Calculated properties

compound  system  method  remark  result
amorphous In-Ga-Zn oxide (In:Ga:Zn = 2:3:1)  In atom (neighbours O at 2.03, 2.07, 2.07 and 2.13 Å; nearest metal Zn at 3.28 Å; 2.29 Å from the defect) at an O vacancy (charge +1; the missing O was bonded to 3 In; nearest metals In at 1.7 Å, In at 2.2 Å, In at 2.3 Å, Ga at 3.1 Å and Zn at 3.4 Å)  r2SCAN  a learned potential made the glass; this form is never the stable one in HSE06  local s spin magnetization inside the PAW sphere 0.011 electrons; p spin population ρ_p inside the atom's PAW sphere 0.007 electrons; spin-up minus spin-down d occupation in the atom's PAW sphere 0.004 electrons
a-Ga₂O₃  O atom (neighbours Ga at 1.87 Å (which has 4 O), Ga at 1.88 Å (5 O), Ga at 1.92 Å (3 O); 2.99 Å from the defect) at an O vacancy (charge +1; the missing O was bonded to 3 Ga; nearest metals Ga at 1.7 Å, Ga at 2.0 Å, Ga at 2.3 Å, Ga at 3.1 Å and Ga at 3.2 Å)  LAK on r2SCAN geometries  a learned potential made the glass; this form is never the stable one in HSE06  local s spin magnetization inside the PAW sphere 0.007 electrons; p spin population ρ_p inside the atom's PAW sphere 0.063 electrons
amorphous In-Ga-Zn oxide (In:Ga:Zn = 1:2:1)  O atom (neighbours Zn at 1.91 Å (which has 4 O), Ga at 1.94 Å (4 O), Zn at 2.14 Å (5 O), In at 2.15 Å (6 O); 3.27 Å from the defect) at an O vacancy holding two H (charge +1; as H2; the missing O was bonded to 1 In, 1 Ga and 1 Zn; nearest metals Ga at 2.0 Å, Zn at 2.0 Å, In at 2.9 Å, Ga at 3.1 Å and Ga at 3.2 Å)  r2SCAN  a learned potential made the glass; this form is never the stable one in HSE06  local s spin magnetization inside the PAW sphere 0.003 electrons; p spin population ρ_p inside the atom's PAW sphere 0.039 electrons
amorphous Ga-Zn oxide (Ga:Zn = 5:1)  Ga atom (neighbours O at 1.81, 1.82, 1.87 and 1.89 Å; nearest metal Ga at 3.02 Å; 5.18 Å from the defect) at an O vacancy holding one H (charge 0; as H on metal; the missing O was bonded to 3 Ga; nearest metals Ga at 1.8 Å, Ga at 1.9 Å, Ga at 2.8 Å, Ga at 2.9 Å and Zn at 3.4 Å)  LAK on r2SCAN geometries  a learned potential made the glass; the structure isn't a minimum in HSE06; this form is never the stable one in HSE06  local s spin magnetization inside the PAW sphere 0.002 electrons; p spin population ρ_p inside the atom's PAW sphere 0.002 electrons; spin-up minus spin-down d occupation in the atom's PAW sphere 0.001 electrons
a-InGaZnO₄  Zn atom (neighbours O at 1.92, 2.07, 2.12 and 2.18 Å; H at 1.97 Å; nearest metal Ga at 3.19 Å; 1.97 Å from the defect) at interstitial H (charge 0; as H on metal; nearest metals Zn at 2.0 Å, Ga at 2.5 Å, Zn at 2.6 Å, Ga at 2.8 Å and Ga at 3.2 Å)  LAK on r2SCAN geometries  a learned potential made the glass; the structure isn't a minimum in HSE06; this form is never the stable one in HSE06  local s spin magnetization inside the PAW sphere -0.002 electrons; p spin population ρ_p inside the atom's PAW sphere 0.000 electrons; spin-up minus spin-down d occupation in the atom's PAW sphere 0.020 electrons
amorphous In-Ga-Zn oxide (In:Ga:Zn = 5:1:6)  Zn atom (neighbours O at 1.94, 1.95, 1.96 and 2.21 Å; H at 1.78 Å; nearest metal Zn at 2.96 Å; 1.78 Å from the defect) at interstitial H (charge 0; as H on metal; nearest metals Zn at 1.8 Å, Zn at 1.8 Å, In at 2.1 Å, Zn at 2.9 Å and In at 3.5 Å)  r2SCAN  a learned potential made the glass; the structure isn't a minimum in HSE06; this form is never the stable one in HSE06  local s spin magnetization inside the PAW sphere -0.006 electrons; p spin population ρ_p inside the atom's PAW sphere 0.003 electrons; spin-up minus spin-down d occupation in the atom's PAW sphere 0.047 electrons
amorphous In-Ga-Zn-O (In:Ga:Zn = 1:1:2)  O atom (neighbours Ga at 1.85 Å (which has 3 O), Zn at 2.00 Å (4 O), Zn at 2.12 Å (5 O), In at 2.26 Å (6 O); 3.03 Å from the defect) at an O vacancy (charge +1; the missing O was bonded to 2 In, 1 Ga and 1 Zn; nearest metals Ga at 1.9 Å, In at 2.1 Å, Zn at 2.5 Å, In at 2.7 Å and Ga at 3.0 Å)  r2SCAN  a learned potential made the glass; this form is never the stable one in HSE06  local s spin magnetization inside the PAW sphere 0.004 electrons; p spin population ρ_p inside the atom's PAW sphere 0.041 electrons
amorphous In-Ga-Zn oxide (In:Ga:Zn = 3:1:1)  In atom (neighbours O at 2.13, 2.14, 2.15, 2.18, 2.31 and 2.31 Å; nearest metal In at 3.19 Å; 4.79 Å from the defect) at an O vacancy (charge +1; the missing O was bonded to 4 In; nearest metals In at 1.9 Å, In at 2.1 Å, In at 2.3 Å, In at 2.8 Å and Zn at 3.8 Å)  r2SCAN  a learned potential made the glass; the structure isn't a minimum in HSE06; this form is never the stable one in HSE06  local s spin magnetization inside the PAW sphere 0.002 electrons; p spin population ρ_p inside the atom's PAW sphere 0.001 electrons; spin-up minus spin-down d occupation in the atom's PAW sphere 0.001 electrons
amorphous In-Ga-Zn-O (In:Ga:Zn = 4:2:3)  In atom (neighbours O at 2.05, 2.11, 2.11, 2.19 and 2.55 Å; nearest metal Zn at 3.05 Å; 4.22 Å from the defect) at an O vacancy (charge +1; the missing O was bonded to 1 In, 1 Ga and 1 Zn; nearest metals Ga at 1.7 Å, Zn at 1.9 Å, In at 2.1 Å, In at 3.2 Å and Ga at 3.3 Å)  LAK on r2SCAN geometries  a learned potential made the glass; this form is never the stable one in HSE06  local s spin magnetization inside the PAW sphere 0.001 electrons; p spin population ρ_p inside the atom's PAW sphere 0.000 electrons; spin-up minus spin-down d occupation in the atom's PAW sphere 0.000 electrons
amorphous ternary oxide containing gallium and zinc in a mole ratio of 1 to 1  Ga atom (neighbours O at 1.78, 1.84 and 1.87 Å; nearest metal Zn at 2.71 Å; 1.93 Å from the defect) with the most spin in its sphere at an O vacancy holding two H (charge +1; as H2; the missing O was bonded to 2 Ga and 2 Zn; nearest metals Ga at 1.9 Å, Zn at 2.4 Å, Zn at 3.0 Å, Zn at 3.0 Å and Ga at 3.1 Å)  r2SCAN  a learned potential made the glass; this form is never the stable one in HSE06  local s spin magnetization inside the PAW sphere 0.068 electrons; p spin population ρ_p inside the atom's PAW sphere 0.078 electrons; spin-up minus spin-down d occupation in the atom's PAW sphere 0.014 electrons
amorphous In-Ga-Zn-O (In:Ga:Zn = 1:4:1)  In atom (neighbours O at 2.01, 2.04, 2.16, 2.17 and 2.38 Å; nearest metal Ga at 3.00 Å; 2.17 Å from the defect) at an O vacancy (charge +1; the missing O was bonded to 1 In and 2 Ga; nearest metals Ga at 1.8 Å, Ga at 1.9 Å, In at 2.2 Å, Ga at 3.0 Å and Ga at 3.2 Å)  HSE06 on r2SCAN geometries  a learned potential made the glass; this form is never the stable one in HSE06  local s spin magnetization inside the PAW sphere 0.006 electrons; p spin population ρ_p inside the atom's PAW sphere 0.005 electrons; spin-up minus spin-down d occupation in the atom's PAW sphere 0.004 electrons
amorphous In-Ga-Zn-O (In:Ga:Zn = 10:1:1)  In atom (neighbours O at 2.02, 2.06, 2.07 and 2.08 Å; nearest metal In at 3.14 Å; 3.05 Å from the defect) at an O vacancy holding one H (charge 0; as H on metal; the missing O was bonded to 3 In; nearest metals In at 2.1 Å, In at 2.1 Å, In at 3.1 Å, In at 3.7 Å and Ga at 3.7 Å)  LAK on r2SCAN geometries  a learned potential made the glass; it may ionize in a larger cell; this form is never the stable one in HSE06  local s spin magnetization inside the PAW sphere 0.012 electrons; p spin population ρ_p inside the atom's PAW sphere 0.008 electrons; spin-up minus spin-down d occupation in the atom's PAW sphere 0.000 electrons
amorphous In-Ga-Zn oxide (In:Ga:Zn = 3:1:2)  O atom (neighbours Ga at 1.80 Å (which has 4 O), Zn at 1.89 Å (3 O), Zn at 2.05 Å (4 O); 2.66 Å from the defect) at an O vacancy holding two H (charge +1; as two H on metals; the missing O was bonded to 2 In, 1 Ga and 1 Zn; nearest metals In at 2.1 Å, In at 2.1 Å, Ga at 2.3 Å, Zn at 2.8 Å and Ga at 3.3 Å)  LAK on r2SCAN geometries  a learned potential made the glass; this form is never the stable one in HSE06  local s spin magnetization inside the PAW sphere 0.003 electrons; p spin population ρ_p inside the atom's PAW sphere 0.093 electrons
amorphous In-Ga-Zn oxide (In:Ga:Zn = 1:1:4)  O atom (neighbours Ga at 1.82 Å (which has 4 O), Zn at 1.96 Å (3 O), In at 2.15 Å (5 O); 2.82 Å from the defect) at interstitial H (charge 0; as H on metal; nearest metals Zn at 1.7 Å, Zn at 1.7 Å, Zn at 3.3 Å, Ga at 3.4 Å and In at 3.5 Å)  LAK on r2SCAN geometries  a learned potential made the glass; the structure isn't a minimum in HSE06; this form is never the stable one in HSE06  local s spin magnetization inside the PAW sphere 0.001 electrons; p spin population ρ_p inside the atom's PAW sphere 0.053 electrons
amorphous In-Zn oxide (In:Zn = 1:1)  Zn atom (neighbours O at 1.90, 2.01, 2.02 and 2.05 Å; nearest metal In at 2.97 Å; 4.91 Å from the defect) at an O vacancy (charge +1; the missing O was bonded to 1 In and 3 Zn; nearest metals In at 1.7 Å, Zn at 2.2 Å, Zn at 2.4 Å, Zn at 2.9 Å and Zn at 3.3 Å)  LAK on r2SCAN geometries  a learned potential made the glass; it may ionize in a larger cell; this form is never the stable one in HSE06  local s spin magnetization inside the PAW sphere 0.002 electrons; p spin population ρ_p inside the atom's PAW sphere 0.002 electrons; spin-up minus spin-down d occupation in the atom's PAW sphere 0.002 electrons
amorphous ternary oxide containing gallium and zinc in a mole ratio of 1 to 5  Ga atom (neighbours O at 1.84, 1.85 and 1.85 Å; nearest metal Zn at 3.13 Å; 1.65 Å from the defect) with the most spin in its sphere at an O vacancy (charge +1; the missing O was bonded to 2 Ga and 1 Zn; nearest metals Ga at 1.6 Å, Ga at 1.9 Å, Zn at 2.2 Å, Zn at 3.0 Å and Zn at 3.4 Å)  LAK on r2SCAN geometries  a learned potential made the glass; the structure isn't a minimum in HSE06; this form is never the stable one in HSE06  local s spin magnetization inside the PAW sphere 0.056 electrons; p spin population ρ_p inside the atom's PAW sphere 0.084 electrons; spin-up minus spin-down d occupation in the atom's PAW sphere 0.010 electrons
amorphous ternary oxide containing gallium and zinc in a mole ratio of 1 to 2  Zn atom (neighbours O at 1.96, 2.08 and 2.08 Å; nearest metal Zn at 2.75 Å; 1.72 Å from the defect) with the most spin in its sphere at an O vacancy (charge +1; the missing O was bonded to 1 Ga and 2 Zn; nearest metals Zn at 1.7 Å, Ga at 1.9 Å, Zn at 2.5 Å, Zn at 3.4 Å and Zn at 3.4 Å)  LAK on r2SCAN geometries  a learned potential made the glass; this form is never the stable one in HSE06  local s spin magnetization inside the PAW sphere 0.077 electrons; p spin population ρ_p inside the atom's PAW sphere 0.059 electrons; spin-up minus spin-down d occupation in the atom's PAW sphere -0.006 electrons
amorphous In-Ga-Zn-O (In:Ga:Zn = 1:3:6)  Ga atom (neighbours O at 1.83, 1.84 and 1.92 Å; nearest metal Ga at 2.95 Å; 1.56 Å from the defect) with the most spin in its sphere at an O vacancy (charge +1; the missing O was bonded to 2 Ga and 1 Zn; nearest metals Ga at 1.5 Å, Ga at 1.6 Å, Zn at 3.0 Å, Zn at 3.1 Å and Zn at 3.5 Å)  HSE06 on r2SCAN geometries  a learned potential made the glass; this form is never the stable one in HSE06  local s spin magnetization inside the PAW sphere 0.081 electrons; p spin population ρ_p inside the atom's PAW sphere 0.089 electrons; spin-up minus spin-down d occupation in the atom's PAW sphere 0.012 electrons
amorphous ternary oxide containing indium and zinc in a mole ratio of 1 to 3  Zn atom (neighbours O at 1.92, 1.94 and 1.96 Å; H at 1.63 Å; nearest metal Zn at 2.85 Å; 1.63 Å from the defect) at interstitial H (charge 0; as H on metal; nearest metals Zn at 1.6 Å, Zn at 1.7 Å, Zn at 2.8 Å, In at 2.9 Å and Zn at 3.4 Å)  HSE06 on r2SCAN geometries  a learned potential made the glass; the structure isn't a minimum in HSE06; this form is never the stable one in HSE06  local s spin magnetization inside the PAW sphere -0.020 electrons; p spin population ρ_p inside the atom's PAW sphere -0.014 electrons; spin-up minus spin-down d occupation in the atom's PAW sphere 0.120 electrons
amorphous In-Ga-Zn-O (In:Ga:Zn = 1:3:2)  Zn atom (neighbours O at 1.96, 2.04, 2.13, 2.19 and 2.29 Å; nearest metal Zn at 2.77 Å; 4.29 Å from the defect) at interstitial H (charge 0; as H on metal; nearest metals Zn at 1.7 Å, Ga at 2.8 Å, Ga at 2.8 Å, Zn at 3.0 Å and Zn at 3.1 Å)  HSE06 on r2SCAN geometries  a learned potential made the glass; the structure isn't a minimum in HSE06; this form is never the stable one in HSE06  local s spin magnetization inside the PAW sphere 0.000 electrons; p spin population ρ_p inside the atom's PAW sphere 0.002 electrons; spin-up minus spin-down d occupation in the atom's PAW sphere 0.004 electrons
amorphous ternary oxide containing indium and zinc in a mole ratio of 2 to 1  Zn atom (neighbours O at 1.85, 1.86 and 1.92 Å; nearest metal Zn at 3.07 Å; 2.48 Å from the defect) at an O vacancy (charge +1; the missing O was bonded to 1 In and 3 Zn; nearest metals Zn at 1.9 Å, Zn at 2.4 Å, In at 2.4 Å, Zn at 2.5 Å and In at 3.3 Å)  HSE06 on r2SCAN geometries  a learned potential made the glass; this form is never the stable one in HSE06  local s spin magnetization inside the PAW sphere 0.007 electrons; p spin population ρ_p inside the atom's PAW sphere 0.016 electrons; spin-up minus spin-down d occupation in the atom's PAW sphere 0.008 electrons
amorphous In-Ga-Zn-O (In:Ga:Zn = 4:1:1)  H atom (neighbours In at 1.80 Å (which has 4 O), In at 2.35 Å (4 O); nearest O at 2.66 and 2.70 Å) at an O vacancy holding one H (charge 0; as H on metal; the missing O was bonded to 3 In and 1 Ga; nearest metals In at 2.1 Å, In at 2.4 Å, Ga at 2.6 Å, In at 3.0 Å and In at 3.0 Å)  HSE06 on r2SCAN geometries  a learned potential made the glass; this form is never the stable one in HSE06  local s spin magnetization inside the PAW sphere 0.012 electrons
amorphous In-Ga-Zn-O (In:Ga:Zn = 2:1:2)  Ga atom (neighbours O at 1.89, 1.90 and 1.91 Å; nearest metal Zn at 3.02 Å; 1.78 Å from the defect) with the most spin in its sphere at an O vacancy (charge +1; the missing O was bonded to 3 In and 1 Ga; nearest metals Ga at 1.8 Å, In at 2.4 Å, In at 2.4 Å, In at 2.5 Å and Ga at 3.6 Å)  LAK on r2SCAN geometries  a learned potential made the glass; this form is never the stable one in HSE06  local s spin magnetization inside the PAW sphere 0.124 electrons; p spin population ρ_p inside the atom's PAW sphere 0.112 electrons; spin-up minus spin-down d occupation in the atom's PAW sphere 0.001 electrons
amorphous In-Ga-Zn oxide (In:Ga:Zn = 2:1:3)  H atom (neighbours Zn at 1.75 Å (which has 3 O), In at 2.11 Å (5 O), Zn at 2.20 Å (4 O); nearest O at 2.74 and 2.93 Å) at an O vacancy holding one H (charge 0; as H on metal; the missing O was bonded to 1 In and 3 Zn; nearest metals Zn at 1.9 Å, Zn at 2.2 Å, In at 2.2 Å, Zn at 2.4 Å and Zn at 3.2 Å)  LAK on r2SCAN geometries  a learned potential made the glass; it may ionize in a larger cell; this form is never the stable one in HSE06  local s spin magnetization inside the PAW sphere 0.003 electrons